NiCoP4 (P21212, orthorhombic) | PBEsol | net spin moment: 0.00 μB/atom
(152) Zn2Cd3TeSe4 surface (Imm2, orthorhombic) | r2SCAN+rVV10 | surface energy per unit area: 0.44 J m-2
GaO (Pnnm) | an independent-particle absorption spectrum (r2SCAN, shifted to HSE06's gap) | calculated absorption onset relative to the band gap: 0.02 eV | birefringence (λ = 589 nm): 0.234 | refractive index at 589 nm: 2.07
ReB2-type RuB2, spin-orbit: if heavy | r2SCAN | Allen–Dynes logarithmic average frequency: 30.0 meV | intrinsic London penetration depth from r²SCAN, with any correction for spin-orbit coupling: 67 nm | clean-limit coherence length (r2SCAN, with any SOC correction): 69 nm | r2SCAN Fermi-surface spread of the superconducting gap Δk, including any spin-orbit correction: 84 % | λep⟨(ħω)²⟩ in r²SCAN, including any correction for spin–orbit coupling: 988 meV²
Mg2GeO4 (I-42d, tetragonal) | HSE06 | calculated bandgap: 5.16 eV [lab value: Mg2GeO4 (spinel, Fd-3m): optical gap 5.1 eV (film, spectroscopic ellipsometry)]
Au3Hg (P-3m1) | G0W0 from r2SCAN | excited-electron lifetime at 2 eV from one-shot GW: 19.8 fs | G0W0 electron inelastic mean free path at 2 eV: 24.2 nm | G0W0 electron inelastic mean free path at 5 eV: 4.4 nm | inelastic lifetime τ of 2 eV holes in the G0W0 approximation: 25.0 fs | hole λ_inel (2 eV, G₀W₀): 9.5 nm
Cd2In4Sn2AsP7 (Cm) | r2SCAN+rVV10 | volume per atom: 25.6 Å³ per atom
β-In2S3 | time-dependent r2SCAN | position of the main maximum of −Im(1/ε) in TD-DFT: 16.5 eV